Simulation summary

orthorhombic Cu2C3N3H3I2 (Cmc2_1) / r2SCAN / B/G: 1.69 / longitudinal speed of sound: 2.85 km s⁻¹ / transverse speed of sound: 1.64 km s⁻¹ / vm: 1.82 km s⁻¹ / Debye temperature TD: 215 K / κL,min: 0.54 W/(m K)
triclinic Mn3F10 (P-1) / r2SCAN+U shifted to the HSE06 gap / long-wavelength refractive index: 1.68 / electronic contribution to the dielectric constant: 2.81 / n(589 nm): 1.82 / Δn(λ → ∞): 0.208 / Δn at 589 nm: 0.458 / direct-transition absorption onset at α = 1 × 10⁴ cm⁻¹: 1.96 eV